Calculated properties

ScAlSi2 in P-3m1
functional: SevenNet-l3i5 (machine-learned potential)
energy of formation: -0.36 eV per atom

MgTiRh4Zn2 in I-4m2
functional: PET-OMat-S (machine-learned potential)
energy of formation: -0.61 eV per atom

BrCl$_2$Rb in R-3m, -1% biaxial strain in the (0001) plane
functional: HSE06
volume: 31.7 Å³ per atom

In3Bi6SbAs2 in C2/m
functional: r2SCAN
volume: 29.7 Å³ per atom

C3Ge3Si2 in R3m
functional: PBEsol
density of states within about 0.2 eV of the Fermi level: 0.230 states/eV per atom

BrCsF$_2$ in R-3m
functional: PBEsol
remark: without LO-TO splitting
top optical phonon: 454 cm⁻¹

Hf$_5$Ta$_4$ in P-3m1
functional: PBEsol
density of states within about 0.2 eV of the Fermi level: 1.318 states/eV per atom
shear modulus (Hill average): 41.91 GPa
Young's modulus (Hill average): 114.1 GPa
elastic constant C11: 207.5 GPa
elastic constant C12: 126.4 GPa
elastic constant C13: 85.46 GPa

CaGa$_6$Ir in P4/mmm
functional: MACE-MPA-0 (machine-learned potential)
lowest optical phonon at the zone centre (negative if imaginary): 54.02 cm⁻¹